Simulation summary

PbSi₆C₂Ge₅ in R3m by r²SCAN -> electronic density of states near the Fermi level (within about 0.4 eV) 0.066 states/eV per atom
Ga5AlN2Sb4 in P3m1 by vdW-DF2 -> electronic density of states near the Fermi level (within about 0.4 eV) 0.160 states/eV per atom
intermetallic TiAlRu₂ in C2/m by HSE06 -> electronic density of states near the Fermi level (within about 0.4 eV) 0.444 states/eV per atom, max. Γ phonon freq. (computed cell) 347.7 cm-1
VZr₃Ti₂N₆ (vanadium zirconium titanium nitride) in P-3m1 by r2SCAN+SOC -> electronic density of states near the Fermi level (within about 0.4 eV) 0.479 states/eV per atom
intermetallic Ca₂SnBi in P4/mmm by HSE06 -> electronic density of states near the Fermi level (within about 0.4 eV) 0.361 states/eV per atom
Sn₃ZrS₆Te₂ in P3m1 by LDA -> electronic density of states near the Fermi level (within about 0.4 eV) 0.238 states/eV per atom
Ti4Co2Al3Ga3 in I4/mmm by PBEsol -> electronic density of states near the Fermi level (within about 0.4 eV) 0.736 states/eV per atom, spin polarisation of the electronic states near the Fermi level -2.07 %, isotropic shear modulus μ (Hill approximation) 82.28 GPa, E_VRH 206.4 GPa, max. Γ phonon freq. (computed cell) 341.1 cm-1, largest atomic spin magnetic moment 0.272 μB
intermetallic Y₃AuZn₂ in P-3m1 by r²SCAN -> electronic density of states near the Fermi level (within about 0.4 eV) 0.658 states/eV per atom, isotropic shear modulus μ (Hill approximation) 34.86 GPa, E_VRH 90.49 GPa, stiffness matrix element C11 125.1 GPa, stiffness matrix element C12 52.85 GPa, stiffness matrix element C13 46.80 GPa